| crystal | symmetry | case | functional | remark | result | measured |
|---|---|---|---|---|---|---|
| Cu3V | No. 225 | - | PBEsol | - | near-Fermi-level density of states (DOS, window half-width ≈ 0.2 eV) 0.547 states/eV per atom; mean Fermi velocity ⟨v_F⟩ 2.786 10⁵ m/s | - |
| GaAuHf | No. 216 | - | PBEsol | - | harmonic mean of the directional hole effective masses 0.738 m0; Hill-averaged shear modulus G_H 55.23 GPa; Young's modulus (Voigt–Reuss–Hill average) 146.0 GPa; elastic tensor component C11 185.2 GPa; elastic tensor component C12 112.2 GPa | - |
| Be2Ta | P6/mmm | - | PET-MAD-S 1.6 (machine-learned potential) | - | cell volume per atom 11.2 Å³ per atom | - |
| Al5ScY4 | No. 123 | - | PBEsol | - | cell volume per atom 21.8 Å³ per atom | - |
| ordered Cd0.75Hg0.25S0.5Te0.5 | No. 156 | uniaxial strain ε = -1% along [0001] | HSEsol | - | calculated minimum direct band gap 0.502 eV; energy difference ΔE with respect to the unstrained lattice 0.651 meV/atom; σ (uniaxial, tension positive) -0.643 GPa | - |
| Zr3PdAu5Al3 | Imm2 | - | r2SCAN | - | cell volume per atom 17.8 Å³ per atom | - |
| SnInSb | No. 156 | uniaxial strain ε = +1.5% along [0001] | HSEsol+SOC | - | cell volume per atom 28.3 Å³ per atom | - |
| Al3IrTa2 | No. 194 | - | rev-vdW-DF2 | - | near-Fermi-level density of states (DOS, window half-width ≈ 0.4 eV) 0.521 states/eV per atom | - |
| Mg2CaNAs | No. 123 | at the lattice parameters of CaMg2NSb | HSE06 | - | calculated minimum direct band gap 0.490 eV | - |
| In | No. 63 | - | r2SCAN | doubtful | mean Fermi velocity ⟨v_F⟩ 13.68 10⁵ m/s; energy relative to the I4/mmm phase 9.85 meV/atom | - |
| HfO2 | No. 31 | strained +1.12% in shear between [100] and [010] | r2SCAN | without LO-TO splitting | top zone-centre optical mode 691 cm^-1 | unstrained HfO2 (monoclinic, P21/c): highest zone-centre phonon 774 cm⁻¹ (highest Raman-active mode, Raman spectroscopy) |
| ordered Cd0.25Hg0.75Te0.25Se0.75 | No. 8 | - | HSE06 | - | calculated bandgap 0.21 eV | - |